Calculated properties

Compound	Symmetry	Functional	Result
intermetallic HfCuGa$_2$	Cmcm	r²SCAN	n(Hf 5d) per atom summed over filled states 3.1; band center ε_5d − E$_F$ of occupied Hf states -2.57 eV; n(Cu 3d) per atom summed over filled states 9.6; band center ε_3d − E$_F$ of occupied Cu states -3.97 eV; n(Ga 4s) per atom summed over filled states 1.0; band center ε_4s − E$_F$ of occupied Ga states -7.39 eV
intermetallic NiPtZnAl	P4mm	r²SCAN	n(Ni 3d) per atom summed over filled states 9.0; band center ε_3d − E$_F$ of occupied Ni states -2.14 eV; n(Pt 5d) per atom summed over filled states 9.2; band center ε_5d − E$_F$ of occupied Pt states -4.20 eV; n(Zn 3d) per atom summed over filled states 10; band center ε_3d − E$_F$ of occupied Zn states -7.65 eV
MnCuGaAl	Pmmm	r²SCAN	n(Mn 3d) per atom summed over filled states 5.8; band center ε_3d − E$_F$ of occupied Mn states -2.64 eV; n(Cu 3d) per atom summed over filled states 9.7; band center ε_3d − E$_F$ of occupied Cu states -3.69 eV; n(Ga 4s) per atom summed over filled states 1.1; band center ε_4s − E$_F$ of occupied Ga states -7.50 eV
intermetallic Y$_2$Ni$_{15}$Zn$_2$	R$\bar{3}$m	r²SCAN	n(Y 4d) per atom summed over filled states 2.3; band center ε_4d − E$_F$ of occupied Y states -2.85 eV; n(Ni 3d) per atom summed over filled states 8.9; band center ε_3d − E$_F$ of occupied Ni states -2.03 eV; n(Zn 3d) per atom summed over filled states 10; band center ε_3d − E$_F$ of occupied Zn states -7.59 eV
cesium lanthanum tin bromide (CsLaSnBr6)	P312	r2SCAN+rVV10	n(Cs 5p) per atom summed over filled states 6.0; centroid of the occupied Cs 5p PDOS (E$_{VBM}$ = 0) -7.28 eV; n(La 5d) per atom summed over filled states 1.6; n(La 4f) per atom summed over filled states 0.2; centroid of the occupied La 4f PDOS (E$_{VBM}$ = 0) -1.59 eV; n(Sn 5s) per atom summed over filled states 2.0
C8H8N2OS	P-1	r2SCAN+rVV10	n(N 2p) per atom summed over filled states 3.3; centroid of the occupied N 2p PDOS (E$_{VBM}$ = 0) -6.57 eV; n(S 3p) per atom summed over filled states 4.4; centroid of the occupied S 3p PDOS (E$_{VBM}$ = 0) -1.96 eV
intermetallic Mg$_2$InGa$_3$	C2/c	r²SCAN	n(Ga 4p) per atom summed over filled states 2.3; band center ε_4p − E$_F$ of occupied Ga states -3.60 eV
intermetallic Sr$_2$Au$_3$InAl$_4$	P$\bar{4}$m2	r²SCAN	n(Au 5d) per atom summed over filled states 9.6; band center ε_5d − E$_F$ of occupied Au states -5.31 eV; n(In 5s) per atom summed over filled states 1.1; band center ε_5s − E$_F$ of occupied In states -6.16 eV; n(In 5p) per atom summed over filled states 2.5; band center ε_5p − E$_F$ of occupied In states -3.21 eV
yttrium copper gold silicide (Y$_2$CuAu$_3$Si$_4$)	P$\bar{4}$m2	r²SCAN	n(Y 4d) per atom summed over filled states 2.2; band center ε_4d − E$_F$ of occupied Y states -3.01 eV; n(Cu 3d) per atom summed over filled states 9.7; band center ε_3d − E$_F$ of occupied Cu states -3.54 eV; n(Au 5d) per atom summed over filled states 9.5; band center ε_5d − E$_F$ of occupied Au states -6.27 eV
As$_2$O$_2$Cl$_6$	P2$_1$/c	r2SCAN+rVV10	n(Cl 3p) per atom summed over filled states 5.2; centroid of the occupied Cl 3p PDOS (E$_{VBM}$ = 0) -1.48 eV
intermetallic MgPd$_4$Ag$_3$	I4/mmm	r²SCAN	n(Pd 4d) per atom summed over filled states 9.6; band center ε_4d − E$_F$ of occupied Pd states -2.11 eV; n(Ag 4d) per atom summed over filled states 9.8; band center ε_4d − E$_F$ of occupied Ag states -4.36 eV
As$_2$SO$_6$	P2$_1$2$_1$2	r2SCAN+rVV10	n(O 2p) per atom summed over filled states 4.9; centroid of the occupied O 2p PDOS (E$_{VBM}$ = 0) -3.39 eV
lanthanum rhodium tin germanide (La$_3$RhSn$_3$Ge$_2$)	P$\bar{6}$2m	r²SCAN	n(La 5d) per atom summed over filled states 2.2; band center ε_5d − E$_F$ of occupied La states -2.56 eV; n(La 4f) per atom summed over filled states 0.2; band center ε_4f − E$_F$ of occupied La states -1.77 eV; n(Rh 4d) per atom summed over filled states 8.4; band center ε_4d − E$_F$ of occupied Rh states -2.63 eV
Ba6N3H2I	P-3m1	r2SCAN+rVV10	n(Ba 5p) per atom summed over filled states 6.0; centroid of the occupied Ba 5p PDOS (E$_{VBM}$ = 0) -12.56 eV; n(N 2p) per atom summed over filled states 4.7; centroid of the occupied N 2p PDOS (E$_{VBM}$ = 0) -0.50 eV; n(H 1s) per atom summed over filled states 1.6; centroid of the occupied H 1s PDOS (E$_{VBM}$ = 0) -2.82 eV
cesium osmium fluoride (Cs$_3$OsF$_7$)	P4/mbm	r²SCAN	n(Cs 5p) per atom summed over filled states 5.9; centroid of the occupied Cs 5p PDOS (E$_{VBM}$ = 0) -7.96 eV; n(Os 5d) per atom summed over filled states 5.4; centroid of the occupied Os 5d PDOS (E$_{VBM}$ = 0) -4.05 eV; n(F 2p) per atom summed over filled states 5.6; centroid of the occupied F 2p PDOS (E$_{VBM}$ = 0) -5.22 eV
GdCBr	C2/m	r2SCAN+rVV10	n(Gd 5d) per atom summed over filled states 1.9; n(Gd 4f) per atom summed over filled states 7.1; band center ε_4f − E$_F$ of occupied Gd states -5.44 eV; n(C 2p) per atom summed over filled states 3.1; n(Br 4p) per atom summed over filled states 5.3; band center ε_4p − E$_F$ of occupied Br states -4.35 eV
titanium gallium nitride (Ti$_6$Ga$_2$N)	P4/mmm	r²SCAN	n(N 2p) per atom summed over filled states 4.2; band center ε_2p − E$_F$ of occupied N states -5.59 eV
intermetallic Cr$_4$RuRh	F$\bar{4}$3m	r²SCAN	n(Cr 3d) per atom summed over filled states 5.1; band center ε_3d − E$_F$ of occupied Cr states -2.42 eV; n(Ru 4d) per atom summed over filled states 7.2; band center ε_4d − E$_F$ of occupied Ru states -2.80 eV; n(Rh 4d) per atom summed over filled states 8.2; band center ε_4d − E$_F$ of occupied Rh states -3.17 eV
intermetallic Sc$_4$FePt$_3$	P4/mmm	r²SCAN	n(Sc 3d) per atom summed over filled states 1.9; band center ε_3d − E$_F$ of occupied Sc states -2.57 eV; n(Fe 3d) per atom summed over filled states 6.8; band center ε_3d − E$_F$ of occupied Fe states -1.85 eV; n(Pt 5d) per atom summed over filled states 9.0; band center ε_5d − E$_F$ of occupied Pt states -3.87 eV
ScMnPd6	P4/mmm	r²SCAN	n(Sc 3d) per atom summed over filled states 1.7; band center ε_3d − E$_F$ of occupied Sc states -2.66 eV; n(Mn 3d) per atom summed over filled states 5.4; band center ε_3d − E$_F$ of occupied Mn states -3.01 eV; n(Pd 4d) per atom summed over filled states 9.4; band center ε_4d − E$_F$ of occupied Pd states -2.71 eV
SrCuO2	Cmcm	r²SCAN	n(Cu 3d) per atom summed over filled states 9.2; centroid of the occupied Cu 3d PDOS (E$_{VBM}$ = 0) -2.85 eV; n(O 2p) per atom summed over filled states 5.2; centroid of the occupied O 2p PDOS (E$_{VBM}$ = 0) -3.17 eV
intermetallic TmPdSn	P$\bar{6}$2m	r²SCAN	n(Sn 5p) per atom summed over filled states 2.9; band center ε_5p − E$_F$ of occupied Sn states -2.94 eV
Zn$_2$GeSe$_4$	I$\bar{4}$2m	r²SCAN	n(Zn 3d) per atom summed over filled states 10; centroid of the occupied Zn 3d PDOS (E$_{VBM}$ = 0) -6.34 eV; n(Ge 4s) per atom summed over filled states 1.3; centroid of the occupied Ge 4s PDOS (E$_{VBM}$ = 0) -9.54 eV; n(Ge 4p) per atom summed over filled states 2.3; n(Se 4p) per atom summed over filled states 4.8
yttrium nickel copper carbide (Y$_2$NiCuC)	P4/mmm	r²SCAN	n(Y 4d) per atom summed over filled states 2.1; band center ε_4d − E$_F$ of occupied Y states -2.47 eV; n(Ni 3d) per atom summed over filled states 8.6; band center ε_3d − E$_F$ of occupied Ni states -2.69 eV; n(Cu 3d) per atom summed over filled states 9.7; band center ε_3d − E$_F$ of occupied Cu states -3.09 eV
niobium tungsten silicide (Nb$_2$W$_4$Si$_5$)	Ibam	r²SCAN	n(Nb 4d) per atom summed over filled states 4.4; band center ε_4d − E$_F$ of occupied Nb states -2.91 eV; n(W 5d) per atom summed over filled states 5.3; band center ε_5d − E$_F$ of occupied W states -3.38 eV; n(Si 3p) per atom summed over filled states 2.8; band center ε_3p − E$_F$ of occupied Si states -4.70 eV
Ni$_4$Zr$_3$Ge$_2$Si$_2$	Immm	r²SCAN	n(Zr 4d) per atom summed over filled states 3.2; band center ε_4d − E$_F$ of occupied Zr states -2.95 eV; n(Ni 3d) per atom summed over filled states 8.9; band center ε_3d − E$_F$ of occupied Ni states -2.55 eV; n(Ge 4s) per atom summed over filled states 1.3; band center ε_4s − E$_F$ of occupied Ge states -9.60 eV
intermetallic BaLa$_2$Rh$_9$	R$\bar{3}$m	r²SCAN	n(Rh 4d) per atom summed over filled states 8.3; band center ε_4d − E$_F$ of occupied Rh states -2.31 eV
intermetallic URuSn	P$\bar{6}$2m	r²SCAN	n(Sn 5s) per atom summed over filled states 1.2; band center ε_5s − E$_F$ of occupied Sn states -7.86 eV; n(Sn 5p) per atom summed over filled states 2.5; band center ε_5p − E$_F$ of occupied Sn states -3.00 eV
RbK2YI6	R3	r2SCAN+rVV10	n(Rb 4p) per atom summed over filled states 6.0; centroid of the occupied Rb 4p PDOS (E$_{VBM}$ = 0) -9.61 eV; n(K 3p) per atom summed over filled states 6.0; centroid of the occupied K 3p PDOS (E$_{VBM}$ = 0) -12.46 eV; n(Y 4d) per atom summed over filled states 1.7; n(I 5p) per atom summed over filled states 5.6
intermetallic Sc$_3$RhGa$_5$	Amm2	r²SCAN	n(Sc 3d) per atom summed over filled states 1.8; band center ε_3d − E$_F$ of occupied Sc states -1.81 eV; n(Rh 4d) per atom summed over filled states 8.4; band center ε_4d − E$_F$ of occupied Rh states -2.74 eV; n(Ga 4s) per atom summed over filled states 1.1; band center ε_4s − E$_F$ of occupied Ga states -6.97 eV
rubidium cerium neptunium sulfide (Rb$_3$Ce$_2$NpS$_6$)	C2/m	r2SCAN+rVV10	n(Rb 4p) per atom summed over filled states 6.0; centroid of the occupied Rb 4p PDOS (E$_{VBM}$ = 0) -11.91 eV; n(Ce 5d) per atom summed over filled states 1.7; n(Ce 4f) per atom summed over filled states 1.2; centroid of the occupied Ce 4f PDOS (E$_{VBM}$ = 0) -0.31 eV; n(Np 6d) per atom summed over filled states 1.9
sodium cerium protactinium selenide (Na$_3$Ce$_2$PaSe$_6$)	C2/m	r2SCAN+rVV10	n(Se 4p) per atom summed over filled states 4.7; band center ε_4p − E$_F$ of occupied Se states -3.85 eV